We ran r2SCAN meta-GGA on a Se_Cl center in LiH₃N₃C₃O₃Cl in R3m (1 in 4) and found that its computed max. energy gap near E_F is 2.846 eV and its computed ε(lowest unoccupied) − ε(highest occupied) is 0.775 eV.
We ran HSE06 hybrid DFT on the (100) facet of Sc-Zn compound Sc₂Zn in Pnma (12.3 Å film) (remark: doubtful: it includes the strain energy of another functional's geometry) and found that its surface formation energy is 1.60 J/m².
We ran SevenNet-0+D3(BJ) (machine-learned potential) on an Au_Zn center (site 1 of 2) in zinc arsenide ZnAs₂ in P2₁/c (1 in 16) and found that its substitution energy E_sub is 0.21 eV.
We ran SevenNet-l3i5 (machine-learned potential) on Np₄S₃O in Pm3̄m (remark: doubtful: the cell and its end members may not have kept one structure) and found that its ΔE_mix vs. Fm3̄m NpS and Fm3̄m NpO is 164.7 meV per atom.
When Pd2Au6Al in C2/m is calculated with HSE06 hybrid DFT (remark: doubtful: it includes the strain energy of another functional's geometry), the ΔH_f is -0.28 eV per atom.
We ran rev-vdW-DF2 on the titanium tin platinum selenide TiSnPtSe₆ in P312 (remark: doubtful: the cell and its end members may not have kept one structure) and found that its ΔE_mix vs. P3̄1m Sn₂PtSe₆ and P3̄1m Ti₂PtSe₆ is 61.77 meV per atom.
When a Si_V center (12-fold site) in vanadium selenide V₅Se₄ in I4/m (20% Si) is calculated with HSE12, the density of states N(E) averaged over approximately E_F ± 0.4 eV is 0.309 states/eV per atom.
We ran r2SCAN+rVV10 on BaSrMn2O5 in P4/mmm (remark: not the ground state) and found that its density of states N(E) averaged over approximately E_F ± 0.4 eV is 0.179 states/eV per atom, its degree of spin polarisation around E_F is 97.82 % and its maximum atom-resolved spin moment is 3.449 μB.